Q: What does PET-MAD-S 1.6 (machine-learned potential) give for a (100)-oriented surface of Ti$_4$CN (space group Cmmm) (14.1 Å slab)?
A: The surface energy γ is 2.69 J/m^2.

Task: estimate the PW91 result for the (11-20) surface of ZrV2CN2 (space group P3m1) (4.5 Å film) (remark: doubtful: it includes the strain energy of another functional's geometry).
Answer: surface energy γ 2.43 J/m^2

Task: estimate the PET-OMAD-S (machine-learned potential) result for a (110)-oriented surface of chalcopyrite MgSiAs$_2$ (10.5 Å slab).
Answer: surface energy γ 0.68 J/m^2

Q: What does LDA give for a (100)-oriented surface of Si$_2$CN$_4$ (space group Aea2) (8.3 Å slab) (remark: doubtful: it includes the strain energy of another functional's geometry)?
A: The surface energy γ is 1.50 J/m^2.